First-principles data

Within r²SCAN+SOC, tetragonal InGaAsSb(110) (space group P4mm) (16.1 Å thin film) is found to have an E_surf of 0.20 J m-2.
rhombohedral In3Al2P4Sb(11-20) (space group R3m) (4.1 Å thin film) was studied in DFT (PBEsol), where its electron affinity χ equals 3.73 eV.
Ge6TeSe5 (space group Cm) was studied in DFT (PBEsol), where its average volume per atom equals 22.5 Å³ per atom.
Within DFT (r2SCAN), monoclinic HfZrAl3 (space group C2) is found to have an a of 13.85 Å, a b-axis length of 5.526 Å, a c lattice constant of 9.536 Å, a calculated density of 6.384 g/cm3, an average nearest-neighbour interatomic distance of 2.720 Å and a lattice angle β of the conventional cell of 90.01 degrees.
Selenium incorporated on the iodine sublattice (site 1 of 2) in rhombohedral NaTl2BiI6 (space group R3) (1 out of 18) was studied in hybrid DFT (HSE06), where its a equals 8.366 Å, its c lattice constant equals 21.77 Å, its mean dopant–neighbour distance over the 4 closest atoms equals 3.032 Å and its volumetric strain based on volume per atom equals -1.733 %.
Within DFT (PBEsol), silver incorporated on the ruthenium sublattice in hexagonal Ba3ZrRu2O9 (space group P6_3/mmc) (1 out of 4) is found to have an energy of substitution of 3.68 eV.
Within DFT (PBEsol), Y substituting for V in D022 VAl3 (space group I4/mmm) (1 in 9) is found to have an energy of substitution of 0.90 eV.
A neutral missing zirconium atom in a sheet of ZrTe3 (calculated in a cell of 32 atoms) was studied in DFT-LDA, where its workfunction equals 5.19 eV.